DFT (PBEsol) predicts that Zr4NiCu (space group P4/mmm) has a second-order elastic constant C33 of 164.2 GPa, a second-order elastic constant C44 of 60.67 GPa, an isotropic Poisson ratio (VRH) of 0.326, a polycrystalline longitudinal sound velocity of 5.079 km/s, a transverse acoustic velocity v_T in polycrystalline form of 2.583 km/s and an elastic-constant Debye temperature T_D of 326.9 K.
DFT (PBEsol) gives CsAuH3 (space group I4/mmm) a second-order elastic constant C33 of 24.35 GPa, a second-order elastic constant C44 of 9.82 GPa, an isotropic Poisson ratio (VRH) of 0.279, a polycrystalline longitudinal sound velocity of 2.024 km/s, a transverse acoustic velocity v_T in polycrystalline form of 1.120 km/s and an elastic-constant Debye temperature T_D of 143.5 K.
DFT (PBEsol) predicts that Ti3WAl2 (space group P4/mmm) has a second-order elastic constant C33 of 185.3 GPa, a second-order elastic constant C44 of 89.03 GPa, a Drude plasma energy ħω_p averaged over directions of 2.853 eV, an ab-plane unscreened plasma frequency of 3.174 eV, an intraband plasma frequency ω_p (E ∥ c) of 2.067 eV and a product of resistivity and electron mean free path, averaged over directions of 17.72 10⁻¹⁶ Ω m².
DFT (PBEsol) predicts that Ca3CuAl3Sn2 (space group P-62m) has a second-order elastic constant C33 of 111.7 GPa, a second-order elastic constant C44 of 54.30 GPa, an isotropic Poisson ratio (VRH) of 0.211, a polycrystalline longitudinal sound velocity of 5.155 km/s, a transverse acoustic velocity v_T in polycrystalline form of 3.120 km/s and an elastic-constant Debye temperature T_D of 365.9 K.
HSEsol predicts that AlNbMo4 (space group P-3m1) has a second-order elastic constant C33 of 396.7 GPa, a second-order elastic constant C44 of 75.62 GPa, an isotropic Poisson ratio (VRH) of 0.343, a polycrystalline longitudinal sound velocity of 6.220 km/s, a transverse acoustic velocity v_T in polycrystalline form of 3.045 km/s and an elastic-constant Debye temperature T_D of 409.2 K.
PBE0 gives In2Al3P5 (space group I-4m2) a second-order elastic constant C33 of 121.3 GPa, a second-order elastic constant C44 of 56.56 GPa, an isotropic Poisson ratio (VRH) of 0.274, a Vickers hardness H_V from an empirical formula of 6.653 GPa, a polycrystalline longitudinal sound velocity of 6.406 km/s and a transverse acoustic velocity v_T in polycrystalline form of 3.574 km/s.
DFT (PBEsol) gives FeZn3Te4 (space group P-42m) a second-order elastic constant C33 of 66.99 GPa, a second-order elastic constant C44 of 28.52 GPa, a highest phonon frequency at q = 0 for the cell used in the calculation of 222.4 cm-1, a highest spin moment of any atom of 3.085 μ_B, an isotropic Poisson ratio (VRH) of 0.316 and a polycrystalline longitudinal sound velocity of 3.690 km/s.
DFT (PBEsol) gives Mo3WN8 (space group P-6m2) a second-order elastic constant C33 of 1007 GPa, a second-order elastic constant C44 of 223.2 GPa, a highest phonon frequency at q = 0 for the cell used in the calculation of 1097 cm-1, a formation energy referenced to the P-6m2 phases of MoN2 and WN2 of -1.034 meV per atom, an isotropic Poisson ratio (VRH) of 0.241 and a polycrystalline longitudinal sound velocity of 8.735 km/s.
DFT (PBEsol) gives NiLiZn5 (space group P4/mmm) a second-order elastic constant C33 of 110.9 GPa, a second-order elastic constant C44 of 36.25 GPa, an isotropic Poisson ratio (VRH) of 0.345, a polycrystalline longitudinal sound velocity of 4.332 km/s, a transverse acoustic velocity v_T in polycrystalline form of 2.105 km/s and an elastic-constant Debye temperature T_D of 292.5 K.
DFT (PBEsol) predicts that Mo4SnPN2 (space group P-6m2) has a second-order elastic constant C33 of 309.6 GPa, a second-order elastic constant C44 of 71.38 GPa, an isotropic Poisson ratio (VRH) of 0.355, a polycrystalline longitudinal sound velocity of 5.828 km/s, a transverse acoustic velocity v_T in polycrystalline form of 2.765 km/s and an elastic-constant Debye temperature T_D of 387.4 K.
DFT (PBEsol) gives Ru4RhAg (space group P-6m2) a second-order elastic constant C33 of 444.6 GPa, a second-order elastic constant C44 of 75.38 GPa, a Drude plasma energy ħω_p averaged over directions of 6.529 eV, an ab-plane unscreened plasma frequency of 7.252 eV, an intraband plasma frequency ω_p (E ∥ c) of 4.766 eV and a product of resistivity and electron mean free path, averaged over directions of 6.394 10⁻¹⁶ Ω m².
hybrid DFT (HSE06) gives Y3PdCu2 (space group P4/mmm) a second-order elastic constant C33 of 124.2 GPa, a second-order elastic constant C44 of 34.46 GPa, an isotropic Poisson ratio (VRH) of 0.283, a polycrystalline longitudinal sound velocity of 4.396 km/s, a transverse acoustic velocity v_T in polycrystalline form of 2.417 km/s and an elastic-constant Debye temperature T_D of 288.8 K.
DFT (PBEsol) gives Sr2BiSbO6 (space group R-3) a second-order elastic constant C33 of 176.5 GPa, a second-order elastic constant C44 of 32.44 GPa, a highest phonon frequency at q = 0 for the cell used in the calculation of 654.8 cm-1, an isotropic Poisson ratio (VRH) of 0.349, a polycrystalline longitudinal sound velocity of 5.150 km/s and a transverse acoustic velocity v_T in polycrystalline form of 2.477 km/s.
hybrid DFT (HSE06) gives In4NP2Sb (space group P-4m2) a second-order elastic constant C33 of 90.18 GPa, a second-order elastic constant C44 of 38.66 GPa, an isotropic Poisson ratio (VRH) of 0.305, a Vickers hardness H_V from an empirical formula of 4.854 GPa, a polycrystalline longitudinal sound velocity of 4.545 km/s and a transverse acoustic velocity v_T in polycrystalline form of 2.409 km/s.
DFT (LDA) gives Ca2PI (space group R-3m) a second-order elastic constant C33 of 62.79 GPa, a second-order elastic constant C44 of 25.13 GPa, an isotropic Poisson ratio (VRH) of 0.240, a polycrystalline longitudinal sound velocity of 4.572 km/s, a transverse acoustic velocity v_T in polycrystalline form of 2.674 km/s and an elastic-constant Debye temperature T_D of 293.2 K.
DFT (PBEsol) predicts that Zr3C2 (space group P-3m1) has a second-order elastic constant C33 of 237.7 GPa, a second-order elastic constant C44 of 31.13 GPa, a Drude plasma energy ħω_p averaged over directions of 3.371 eV, an ab-plane unscreened plasma frequency of 3.758 eV, an intraband plasma frequency ω_p (E ∥ c) of 2.419 eV and a product of resistivity and electron mean free path, averaged over directions of 17.43 10⁻¹⁶ Ω m².